First-principles data

When a surface Y atom (bonded to 5 O, and to Cl of the adsorbate; 0.9 Å below the adsorbate-free surface's top heavy atom; one of 3 alike) beside reacted HCl (split into Cl (on Y) and H (on O)) on Y2O3(111) (bixbyite, clean surface) (θ = 0.52 nm⁻²) is calculated with HSE06 ΔSCF on r²SCAN+rVV10 geometries (remark: its lab check passed, but had no case like this; other products may be lower; less sure for a transition metal in a compound), the core-level Y 3d5/2 binding-energy shift (relative to the substrate's own line) is 0.33 eV.